Compound & System & Theory & Remark & Result \\
\hline
interfacial Sn in the Rh(111)/N-TiN(111) coincidence interface (N-terminated TiN) & interfacial solute density of one atom per 1.00 nm², 16:13 surface cells in coincidence at 13.9°, TiN side strained by -0.4% and -0.4% & r2SCAN & this method missed its lab check; an idealized interface, with no sites tried inside the TiN; the host has moments that may be an artifact & Rice-Wang strengthening energy per solute atom (positive = strengthening, negative = embrittling), solute remaining on the TiN surface -0.81 eV; change in ideal work of separation per unit area on solute segregation, solute remaining on the TiN surface -0.13 J m-2 \\
HCO(ad) on a Rh(211) slab preloaded with 1.7 C5H4Et groups per nm² & A = 1.78 nm² & optB88-vdW//rev-vdW-DF2 & the same calculation in rev-vdW-DF2 missed its lab check on clean surfaces & formation energy w.r.t. CH$_4$(g) + H$_2$O(g) + H$_2$(g) 0.91 eV \\